{"formula": "amorphous SiO₂ bearing 1.4 free OH groups per nm²", "case": "top Si atom (originally bonded to 4 O) carrying 2 acac (the surface has 2 H on its O atoms), 1.45 nm² surface cell", "xc": "r²SCAN+rVV10", "remark": "another bridge of the slab opens too; one patch of a glass that a learned potential made; the site is in a strained three-membered ring; the surface is metastable, as it has a lower form", "Bader charge of the Si atom [e]": 3.36, "total Bader charge of the ligands [e]": -1.64, "outward displacement of the Si atom [Å]": 1.83, "length of the Si atom's shortest bond to the surface [Å]": 1.70, "number of the Si atom's remaining bonds to the surface": 2}
{"formula": "ordered Hf₀.₅Zr₀.₅O₂", "sg": "Cmmm", "case": "Si substituting for Zr (SiZr)", "xc": "r²SCAN", "Bader charge of the Si atom (defect charge +2) [e]": 3.31, "Bader charge of the Si atom (defect charge 0) [e]": 3.26}
{"formula": "c-indium(III) oxide", "case": "Si substituting for In (SiIn), lattice site of multiplicity 8 and Wyckoff letter a, bonded to 6 O, bond lengths averaging 2.18 Å", "xc": "r²SCAN", "Bader charge of the Si atom (defect charge +1) [e]": 3.27}
{"formula": "ZnTe", "sg": "F-43m", "case": "Si on Te's site", "xc": "r²SCAN+rVV10", "Bader charge of the Si atom (defect charge -1) [e]": -0.23, "Bader charge of the Si atom (defect charge -2) [e]": -0.21}
{"formula": "sellaite (magnesium fluoride)", "case": "Si substituting for F (SiF)", "xc": "r²SCAN", "Bader charge of the Si atom (defect charge -3) [e]": -2.75}